Simulation summary

[DD-r2SCAN] m-HfO₂, C-on-O substitution paired with a La-on-Hf substitution, at the O site with 3 Hf neighbors (average distance 2.08 Å), spin moment 2 μB in the +1 charge state and 1 μB in the 0 charge state, with the 0 charge state in a metastable structure (remark: it has rearranged away from the named sites; one charge is never the lowest (negative U)): offset ΔQ of the potential energy curve minima for charge states +1 and 0 = 3.41 amu^½ Å, max. atomic displacement, +1/0 = 0.17 Å
[r2SCAN+rVV10] α-cristobalite SiO₂(101) with a single-silanol density of 4.9 nm⁻², loss peak (mostly the antisymmetric Si-O stretch of O bonded to two Si) in the infrared difference spectrum (after less before, reacting groups only, field normal to the surface, 20 cm-1 line width) of the step O-SiMe3* + ZrCl4 → O-ZrCl3* + SiMe3Cl (earlier: SiMe3(NMe2) binds at O-H and loses NMe2 as HNMe2), 1.6 nm² supercell (remark: not checked against measurements; the product may have lower forms): magnitude of the negative IR difference peak per cell, as the intensity of one line of equal height = 350 km/mol